{"compound": "monoclinic As2Ta", "space_group": "C2/m, No. 12", "system": "ε_[010] = -3%, uniaxial", "method": "PBEsol", "mean atomic volume [A^3/atom]": 17.4}
{"compound": "tetragonal Ge2SSe3Sn2", "space_group": "I4/mmm, No. 139", "system": "3 GPa", "method": "GAM", "mean atomic volume [A^3/atom]": 25.3}